{"compound": "alpha-quartz SiO2", "space_group": "P3221", "system": "Al on Si's site next to Zr on Si's site, net spin 2 μB at charge +1 and 1 μB at charge 0, in a metastable form at charge +1", "method": "DFT-HSE06", "remark": "the same atoms are lower as another defect", "generalized coordinate change ΔQ, charge states +1/0 [amu^½ Å]": 3.45, "largest single-atom relaxation between charge states +1 and 0 [angstrom]": 0.27}
{"compound": "monoclinic Ga₂O₃", "system": "complex formed by a vacancy on the Ga sublattice and a S-on-O substitution, on the Ga site with 4 O neighbours at a mean 1.84 Å and the O site with 4 Ga neighbours at a mean 2.01 Å, net spin 1 μB at charge +2 and 0 μB at charge +1, in a metastable form at charge +2 and +1", "method": "DFT-HSE06", "remark": "it has rearranged away from the named sites; one charge is never the lowest (negative U); the same atoms are lower as another defect", "generalized coordinate change ΔQ, charge states +2/+1 [amu^½ Å]": 2.73, "largest single-atom relaxation between charge states +2 and +1 [angstrom]": 0.17}
{"compound": "rutile GeO2", "space_group": "P42/mnm", "system": "vanadium (V, which isn't a vacancy) on Ge's site, net spin 1 μB at charge 0 and 2 μB at charge -1", "method": "DFT-HSE06", "generalized coordinate change ΔQ, charge states 0/-1 [amu^½ Å]": 0.87, "largest single-atom relaxation between charge states 0 and -1 [angstrom]": 0.06}
{"compound": "alpha-Al₂O₃", "system": "Te-on-O substitution, net spin 1 μB at charge +3 and 0 μB at charge +2, in a metastable form at charge +3", "method": "DFT-HSE06", "remark": "one charge is never the lowest (negative U)", "generalized coordinate change ΔQ, charge states +3/+2 [amu^½ Å]": 2.28, "largest single-atom relaxation between charge states +3 and +2 [angstrom]": 0.15}
{"compound": "near-interface V_N in a pseudomorphic Al₀.₅Ga₀.₅N/GaN(0001) heterostructure", "system": "4.1 Å into the Al0.5Ga0.5N from interface 2, the N face, (000-1), of GaN against Al0.5Ga0.5N, at a site bonded to 2 Al + 2 Ga", "method": "DFT-HSE06", "remark": "one site in one model; this method missed its lab check", "offset ΔQ of the potential energy minima in the configuration coordinate diagram, +3/+1 [amu^½ Å]": 7.4}
{"compound": "wurtzite GaN", "space_group": "P6₃mc", "system": "complex formed by a S-on-N substitution and a Li-on-Ga substitution, net spin 1 μB at charge 0 and 0 μB at charge -1", "method": "DD-r2SCAN", "generalized coordinate change ΔQ, charge states 0/-1 [amu^½ Å]": 1.83, "largest single-atom relaxation between charge states 0 and -1 [angstrom]": 0.16}
{"compound": "2H-MoS2", "space_group": "P63/mmc", "system": "N on S's site, net spin 1 μB at charge 0 and 0 μB at charge -1", "method": "DFT-HSE06", "generalized coordinate change ΔQ, charge states 0/-1 [amu^½ Å]": 0.51, "largest single-atom relaxation between charge states 0 and -1 [angstrom]": 0.04}
{"compound": "cubic C", "space_group": "Fd-3m", "system": "complex formed by a lattice vacancy and substitutional N, net spin 2 μB at charge -1 and 1 μB at charge -2", "method": "HISS", "generalized coordinate change ΔQ, charge states -1/-2 [amu^½ Å]": 0.36, "largest single-atom relaxation between charge states -1 and -2 [angstrom]": 0.04}
{"compound": "zinc-blende AlAs", "system": "vacancy on the Al sublattice, net spin 2 μB at charge -1 and 1 μB at charge -2", "method": "HISS", "remark": "the spin is unsure", "generalized coordinate change ΔQ, charge states -1/-2 [amu^½ Å]": 3.64, "largest single-atom relaxation between charge states -1 and -2 [angstrom]": 0.33}
{"compound": "Cu2O", "space_group": "Pn-3m", "system": "Mg on Cu's site, net spin 0 μB at charge +1 and 1 μB at charge 0", "method": "DFT-HSE06", "remark": "it has rearranged away from the named sites", "generalized coordinate change ΔQ, charge states +1/0 [amu^½ Å]": 2.60, "largest single-atom relaxation between charge states +1 and 0 [angstrom]": 0.14}
{"compound": "wurtzite BeO", "space_group": "P63mc", "system": "B on Be's site, net spin 1 μB at charge -2 and 0 μB at charge -3, in a metastable form at charge -3", "method": "HISS", "remark": "it has rearranged away from the named sites; one charge is never the lowest (negative U)", "generalized coordinate change ΔQ, charge states -2/-3 [amu^½ Å]": 2.17, "largest single-atom relaxation between charge states -2 and -3 [angstrom]": 0.29}
{"compound": "near-interface O vacancy in Si₂N₂O/Si(001)", "system": "4.0 Å into the amorphous Si2N2O from interface 1, at a site bonded to 2 Si", "method": "DFT-HSE06", "remark": "one site in one model; a metastable level; this method missed its lab check", "offset ΔQ of the potential energy minima in the configuration coordinate diagram, +2/+1 [amu^½ Å]": 3.1}
{"compound": "monoclinic HfO2", "space_group": "P21/c", "system": "vacancy of O next to interstitial H, on the O site with 3 Hf neighbours at a mean 2.08 Å, net spin 0 μB at charge +3 and 1 μB at charge +2", "method": "DFT-HSE06", "remark": "one charge is never the lowest (negative U); the pair isn't bound at some charges", "generalized coordinate change ΔQ, charge states +3/+2 [amu^½ Å]": 3.69, "largest single-atom relaxation between charge states +3 and +2 [angstrom]": 0.23}
{"compound": "zinc-blende GaAs", "space_group": "F-43m", "system": "complex formed by a vacancy on the Ga sublattice and an O-on-As substitution, net spin 2 μB at charge 0 and 1 μB at charge -1", "method": "DD-r2SCAN", "generalized coordinate change ΔQ, charge states 0/-1 [amu^½ Å]": 3.80, "largest single-atom relaxation between charge states 0 and -1 [angstrom]": 0.25}
{"compound": "interstitial H near SiO₂-covered polar faces of Al₀.₂₅Ga₀.₇₅N", "system": "3.4 Å into the Al0.25Ga0.75N from interface 1, the metal face, (0001), of Al0.25Ga0.75N against SiO2, bonded to 1 N at charge +1, bonded to 2 Al + 1 Ga at charge -1", "method": "DFT-HSE06", "remark": "one site in one model; its depth differs with its charge; this method missed its lab check; includes rebonding", "offset ΔQ of the potential energy minima in the configuration coordinate diagram, +1/-1 [amu^½ Å]": 8.4}
{"compound": "hydrogen interstitial close to the amorphous Al₂O₃/amorphous Si₃N₄ interface", "system": "0.5 Å into the amorphous Al2O3 from interface 2, bonded to 1 O at charge +1, bonded to 2 Al at charge -1", "method": "DFT-HSE06", "remark": "one site in one model; a metastable level; the H stays a proton, with its electrons on the stack's own atoms; its depth differs with its charge; this method missed its lab check; includes rebonding", "offset ΔQ of the potential energy minima in the configuration coordinate diagram, 0/-1 [amu^½ Å]": 3.2}
{"compound": "interstitial H near the interface of pseudomorphic Ge on Si(001)", "system": "5.8 Å into the Ge from interface 1, bonded to 2 Ge at charge +1, bonded to 1 Ge at charge -1", "method": "DFT-HSE06", "remark": "one site in one model; this method missed its lab check; includes rebonding", "offset ΔQ of the potential energy minima in the configuration coordinate diagram, +1/-1 [amu^½ Å]": 8.2}
{"compound": "diamond-cubic Ge", "system": "complex formed by a Li interstitial and a lattice vacancy, net spin 1 μB at charge -2 and 0 μB at charge -3", "method": "DFT-HSE06", "generalized coordinate change ΔQ, charge states -2/-3 [amu^½ Å]": 3.41, "largest single-atom relaxation between charge states -2 and -3 [angstrom]": 0.31}
{"compound": "cubic MgO", "space_group": "Fm-3m", "system": "H interstitial, net spin 1 μB at charge 0 and 0 μB at charge -1", "method": "HISS", "remark": "one charge is never the lowest (negative U)", "generalized coordinate change ΔQ, charge states 0/-1 [amu^½ Å]": 1.88, "largest single-atom relaxation between charge states 0 and -1 [angstrom]": 0.17}
{"compound": "beta-Si₃N₄", "space_group": "P6₃/m", "system": "complex formed by an O-on-N substitution and an Al-on-Si substitution, on the N site with 3 Si neighbours at a mean 1.73 Å, net spin 1 μB at charge -1 and 0 μB at charge -2", "method": "HISS", "remark": "one charge is never the lowest (negative U); the pair isn't bound at some charges", "generalized coordinate change ΔQ, charge states -1/-2 [amu^½ Å]": 2.12, "largest single-atom relaxation between charge states -1 and -2 [angstrom]": 0.37}
{"compound": "sinoite (Si₂N₂O)", "system": "B-on-Si substitution, net spin 1 μB at charge 0 and 0 μB at charge -1", "method": "HISS", "generalized coordinate change ΔQ, charge states 0/-1 [amu^½ Å]": 1.18, "largest single-atom relaxation between charge states 0 and -1 [angstrom]": 0.13}
{"compound": "tetragonal ZrSiO₄", "space_group": "I4₁/amd", "system": "P-on-Si substitution, net spin 1 μB at charge -2 and 0 μB at charge -3, in a metastable form at charge -2", "method": "DFT-r2SCAN", "remark": "it has rearranged away from the named sites; one charge is never the lowest (negative U)", "generalized coordinate change ΔQ, charge states -2/-3 [amu^½ Å]": 3.57, "largest single-atom relaxation between charge states -2 and -3 [angstrom]": 0.44}
{"compound": "wurtzite AlN", "space_group": "P6₃mc", "system": "Ir-on-Al substitution, net spin 2 μB at charge 0 and 3 μB at charge -1", "method": "DFT-HSE06", "generalized coordinate change ΔQ, charge states 0/-1 [amu^½ Å]": 4.81, "largest single-atom relaxation between charge states 0 and -1 [angstrom]": 0.34}
{"compound": "2H-WSe₂", "system": "vacancy on the W sublattice, net spin 2 μB at charge 0 and 3 μB at charge -1, in a metastable form at charge 0", "method": "DFT-HSE06", "remark": "the spin is unsure", "generalized coordinate change ΔQ, charge states 0/-1 [amu^½ Å]": 3.95, "largest single-atom relaxation between charge states 0 and -1 [angstrom]": 0.17}
{"compound": "bixbyite In₂O₃", "space_group": "Ia-3", "system": "complex formed by a vacancy on the O sublattice and a vacancy on the In sublattice, on the In site with 6 O neighbours at a mean 2.19 Å, net spin 2 μB at charge +3 and 1 μB at charge +2", "method": "DFT-HSE06", "remark": "the same atoms are lower as another defect", "generalized coordinate change ΔQ, charge states +3/+2 [amu^½ Å]": 2.90, "largest single-atom relaxation between charge states +3 and +2 [angstrom]": 0.16}
{"compound": "c-Si", "system": "complex formed by a Mn interstitial and substitutional Ga, net spin 5 μB at charge +1 and 4 μB at charge 0", "method": "DD-r2SCAN", "generalized coordinate change ΔQ, charge states +1/0 [amu^½ Å]": 1.06, "largest single-atom relaxation between charge states +1 and 0 [angstrom]": 0.07}
{"compound": "HfSiO4", "space_group": "I41/amd", "system": "B on Si's site, net spin 1 μB at charge 0 and 0 μB at charge -1", "method": "DD-r2SCAN", "generalized coordinate change ΔQ, charge states 0/-1 [amu^½ Å]": 4.01, "largest single-atom relaxation between charge states 0 and -1 [angstrom]": 0.45}
{"compound": "zinc-blende ZnSe", "space_group": "F-43m", "system": "Pb-on-Zn substitution, net spin 1 μB at charge +1 and 0 μB at charge 0", "method": "DD-r2SCAN", "generalized coordinate change ΔQ, charge states +1/0 [amu^½ Å]": 2.36, "largest single-atom relaxation between charge states +1 and 0 [angstrom]": 0.10}
{"compound": "tetragonal SrTiO3", "space_group": "I4/mcm", "system": "Mn on Ti's site, net spin 3 μB at charge 0 and 4 μB at charge -1", "method": "DFT-HSE06", "remark": "depends on the cell's size; may include a distortion of the host itself", "generalized coordinate change ΔQ, charge states 0/-1 [amu^½ Å]": 2.32, "largest single-atom relaxation between charge states 0 and -1 [angstrom]": 0.23}
{"compound": "4H-SiC", "space_group": "P63mc", "system": "Mg on Si's site next to a vacancy of Si, on the quasi-cubic site of Si and the quasi-cubic site of Si, net spin 1 μB at charge +1 and 0 μB at charge 0", "method": "HISS", "remark": "the spin is unsure; may be a broken-symmetry spin state; the same atoms are lower as another defect", "generalized coordinate change ΔQ, charge states +1/0 [amu^½ Å]": 1.04, "largest single-atom relaxation between charge states +1 and 0 [angstrom]": 0.14}
{"compound": "InGaZnO4", "space_group": "P2/m", "system": "Al on Ga's site next to Li on Zn's site, with its cations ordered, net spin 2 μB at charge +1 and 1 μB at charge 0", "method": "DFT-HSE06", "remark": "the pair isn't bound at some charges", "generalized coordinate change ΔQ, charge states +1/0 [amu^½ Å]": 2.70, "largest single-atom relaxation between charge states +1 and 0 [angstrom]": 0.15}
{"compound": "rutile SnO₂", "space_group": "P4₂/mnm", "system": "Ag-on-Sn substitution, net spin 2 μB at charge -1 and 1 μB at charge -2", "method": "DFT-r2SCAN", "remark": "one charge would lose its carrier to a band", "generalized coordinate change ΔQ, charge states -1/-2 [amu^½ Å]": 1.36, "largest single-atom relaxation between charge states -1 and -2 [angstrom]": 0.12}